First-principles data

crystal & case & method & shortest bond from adsorbate I to surface Si [Å] & shortest bond from adsorbate Si to surface Si [Å] & longest I-Si bond length within the adsorbate [Å] & Si-H bond length within the adsorbate [Å] \\
\hline
SiHI2 on Si-terminated IrSi(011) (cell axes b < a < c) pre-covered with 7.6 Si/nm² & 1.57 nm² cell & rev-vdW-DF2 & 2.68 & 2.38 & 2.83 & 1.49 \\